Computed values

DFT (PBEsol) gives Ge2BiTaO6 in Amm2, orthorhombic a mean electron mass of 1.10 electron masses. r2SCAN meta-GGA predicts that the cesium strontium vanadium oxide Cs2SrV4O12 in P4/mmm, tetragonal (+3% uniaxial strain along [001]) has a mean electron mass of 2.44 electron masses. DFT (PBEsol) predicts that MnWO4 in P2/c (+4.5% biaxial strain in the (100) plane) has a mean electron mass of 1.71 electron masses. DFT-LDA predicts that SnGe3Se3Te in Pm, monoclinic has a mean electron mass of 0.34 electron masses. DFT (PBEsol) predicts that the calcium lead aluminum telluride CaPbAl4Te8 in P422, tetragonal has a mean electron mass of 0.25 electron masses. DFT (PBE) gives the hafnium zirconium titanium oxide HfZr2TiO8 in P-42m, tetragonal (+1.5% biaxial strain in the (001) plane) a mean electron mass of 2.15 electron masses. rev-vdW-DF2 predicts that AlB3N4 in P-6m2, hexagonal (at 6 GPa) has a mean electron mass of 0.46 electron masses. DFT (PBE) gives ordered ZnS0.5Se0.5 in Cm, monoclinic a mean electron mass of 0.14 electron masses. GFN1-xTB (tight binding) predicts that an ultrathin sheet of platinum zirconium titanium sulfide PtZrTiS6 (+3% biaxial strain in its plane) (remark: doubtful) has a mean electron mass of 3.37 electron masses. DFT (PBE) gives the potassium sodium titanium oxide KNaTiO3 in C2/c, monoclinic (-1.5% uniaxial strain along [010]) a mean electron mass of 3.38 electron masses. DFT (PBE) gives AsAl2BN4 in Pm, monoclinic a mean electron mass of 0.97 electron masses. DFT (PBE) gives the strontium zirconium titanium oxide Sr3ZrTi2O9 in P4/mmm, tetragonal a mean electron mass of 0.66 electron masses. r2SCAN meta-GGA gives the strontium lead titanium oxide SrPbTi2O6 in P4/mmm, tetragonal (on the lattice of SrPbSn2O6) (remark: doubtful) a mean electron mass of 0.74 electron masses. DFT (PBE) predicts that SnGeSi2O8 in C2, monoclinic (-2% uniaxial strain along [100]) has a mean electron mass of 0.61 electron masses. DFT (PBE) predicts that CuAu-ordered Ga2PAs in P-4m2 (+1.6% biaxial strain in the (001) plane, other dimensions held) has a mean electron mass of 0.04 electron masses. DFT (PBEsol) gives Cs2SiF6 in Fm-3m, cubic (at 5 GPa) a mean electron mass of 0.48 electron masses. GFN1-xTB (tight binding) predicts that Ti3GeO8 in P3m1, trigonal (+2% biaxial strain in the (11-20) plane) (remark: doubtful) has a mean electron mass of 2.29 electron masses. r2SCAN meta-GGA gives calomel (HgCl) (-2% biaxial strain in the (100) plane) a mean electron mass of 0.50 electron masses. DFT (PBEsol) gives GeSi3O8 in C2/m (+0.8% biaxial strain in the (001) plane) a mean electron mass of 0.41 electron masses. DFT (PBE) gives ordered Hf0.5Zr0.5O2 in C2/m, monoclinic a mean electron mass of 0.90 electron masses. DFT (PBEsol) predicts that Pb6SeTe5 in P2/m, monoclinic (remark: doubtful) has a mean electron mass of 0.12 electron masses. r2SCAN meta-GGA gives Mg2HfSiO6 in Cc a mean electron mass of 0.46 electron masses. TPSS predicts that the cesium gold oxide CsAu3O2 in P-3m1, trigonal (remark: doubtful) has a mean electron mass of 1.59 electron masses. DFT (PBEsol) predicts that an ultrathin sheet of Al3Se2S (remark: doubtful) has a mean electron mass of 0.49 electron masses. r2SCAN meta-GGA predicts that SnBaCs2Br2Cl4 in I4/mmm, tetragonal has a mean electron mass of 0.56 electron masses. DFT (PBE) predicts that spinel In2CdO4 (+2.25% biaxial strain in the (110) plane) has a mean electron mass of 0.14 electron masses. r2SCAN+rVV10 gives GeBiSbTe4 in R-3m, rhombohedral (+1% uniaxial strain along [1-100]) a mean electron mass of 0.12 electron masses. DFT (PBEsol) gives Mg2GeSiO6 in Cc, monoclinic (+4.5% shear strain between [100] and [010]) a mean electron mass of 0.43 electron masses. MS2 predicts that TiO2-II has a mean electron mass of 1.88 electron masses. In the lab, TiO2 (anatase, I41/amd) shows an electron mass of 1 m_e (smallest effective mass, slightly oxygen-deficient). rev-vdW-DF2 gives β-GeBr4 (at 2 GPa) (remark: doubtful) a mean electron mass of 0.64 electron masses. DFT (PBE) predicts that the lithium beryllium arsenide LiBeAs in P4/nmm, tetragonal (+1% uniaxial strain along [100]) has a mean electron mass of 0.31 electron masses. rSCAN predicts that the tin oxide SnO in Pmn2_1, orthorhombic (+2% uniaxial strain along [001]) has a mean electron mass of 0.32 electron masses.